Simulation summary

Calculations on a silver dopant on a hafnium site in monoclinic HfO2 (net spin 1 μB at charge 0 and 0 μB at charge -1) with DD-r2SCAN (remark: one charge is never the lowest (negative U); the host also self-traps holes; such barriers missed their lab check, and real ones can be far lower) yield a Marcus activation energy for hole capture by the defect in charge state -1 of 0.01 eV.
Calculations on a Ga atom (neighbours O at 1.83, 1.87 and 1.88 Å; H at 1.62 Å; nearest metal Ga at 2.97 Å; 1.62 Å from the defect) at an O vacancy holding one H (charge -1; as H on metal; the missing O was bonded to 1 In, 1 Ga and 2 Zn; nearest metals Ga at 1.9 Å, Zn at 2.0 Å, In at 2.2 Å, Zn at 2.7 Å and Ga at 3.5 Å) in underdense amorphous InGaZnO4 of density 5.53 g/cm³ with LAK ΔSCF on r2SCAN geometries (remark: not checked against measurements; a learned potential made the glass; it may ionize in a larger cell; metals trap two of the electrons, and in HSE06 such forms are almost never as stable as charge +1; without the cell's charged background, about 0.2 eV higher per unit of positive charge) yield a Ga 2p core-level shift (CLS) from the mean Ga binding energy in the pristine film of 0.23 eV.
With r2SCAN, we obtain for LuPt2Si (space group Pnma, No. 62) (axes c < b < a) an a of 7.171 Å, a lattice parameter b of 6.930 Å and a unit-cell edge length c of 5.420 Å.
Calculations on C2H4/hydroxylated m-ZrO2(-111), bridging OH density 4.5 nm⁻² (coverage 0.75 per nm², intact) with RPBE-D3//r2SCAN+rVV10 (remark: not checked against measurements) yield an adsorbate binding energy Eb (more negative = stronger binding) of -0.50 eV.
Calculations on a missing gallium atom adjacent to a fluorine dopant on a nitrogen site in GaN (charge +2, spin 3/2, about Cs symmetry, nucleus: Ga with 4 N at 1.93 to 1.95 Å, 1.94 Å from the atom with the most spin, mean of 2 alike) with HSE06 (remark: a state with opposed spins is lower; the ground state is unsure; the isotropic part lacks core polarization) yield a ⁶⁹Ga principal hyperfine coupling constant (smallest in magnitude) of -33.1 MHz, an intermediate-magnitude principal value of the ⁶⁹Ga hyperfine tensor of -33.7 MHz and a largest-magnitude principal value of the ⁶⁹Ga hyperfine tensor of -34.4 MHz.
With LDA, we obtain for a vdW bilayer of In2S3 with α-In2Se3-type layers stacked AcBbA BcCaB and their four-coordinate sides in contact (sites lettered from the bottom, anions in capitals, in an applied vertical field D/ε0, positive upward, atoms held fixed) (remark: not checked against measurements) an electronic polarizability per area α⊥/ε_0 (from the slope of the potential step versus applied field) of 15.65 Å.
With transition-state theory on optB88-vdW//r2SCAN+rVV10, we obtain for the reaction HfCl4 → HfCl3* + Cl* at a full inhibitor layer of acetylacetone (enol) (bound by Hacac + OH* → C5H7O2* + H2O; 2.5 per nm²) on Ru(0001) surface covered by disordered RuO2 with 3.8 OH/nm² (Ru native-oxide model) (1.57 nm² cell, gas at 10 Pa) (remark: not checked against measurements; its electronic state is in doubt; one patch of a glass that a learned potential made; with estimated vibrations) a decadic logarithm of the rate coefficient in s⁻¹ for reaction out of the adsorbed state at 250 °C of 3.5.
Calculations on an ordered monolayer of the thiol C11H24OS (R-SH → RS* + ½ H2, R = 11-hydroxyundecyl) on bare Cu(111) surface (5.21 molecules per nm², 2 per cell) with rev-vdW-DF2 (remark: this kind of calculation missed its lab check; without the metal adatoms that real thiolates bind) yield a monolayer thickness d between the uppermost atoms of the uncoated substrate and of the molecules, neglecting H of 15.6 Å.
With r2SCAN on r2SCAN+rVV10 geometries, we obtain for a Ti atom (bonded to 4 N, and to N of the surface) of intact adsorbed Ti(NMe2)4 on a-Si3N4 with 4.3 NH2 sites and 4.3 NH sites per nm² of surface (coverage 0.86 per nm²) (remark: one small patch, and a learned potential made the glass; the surface is metastable, as it has a lower form; partly dissociated, with a bond stretched by over 18%; a bond of the surface opens) a ground-state Bader charge of Ti of 2.02 e.
With r2SCAN+rVV10, we obtain for atomic chlorine adsorbed on the clean (10-10) facet of Ru (coverage 1.09 per nm²) a net atoms-in-molecules (Bader) charge on the adsorbate of -0.48 e, a change in work function on adsorption (ΔΦ) of 0.20 eV and an absolute Hirshfeld spin moment of the adsorbate of 0.00 μ_B.
Calculations on the reaction CpH* → (Cp)* + H* on Si-terminated PtSi(011) (axes b < a < c) with optB88-vdW//rev-vdW-DF2 (remark: the same calculation in rev-vdW-DF2 missed its lab check; a much lower path may exist) yield a forward activation barrier from the adsorbed reactant of 1.50 eV and an apparent activation barrier, referenced to the gas-phase reactant of -0.67 eV.
Calculations on AlCl3 adsorbed on hydroxylated α-Al2O3(0001), with 15.3 bridging OH per nm² (coverage 0.73 per nm², intact) with r2SCAN+rVV10 (remark: not checked against measurements) yield an energy of adsorption from half an isolated Al2Cl6 molecule of -1.85 eV.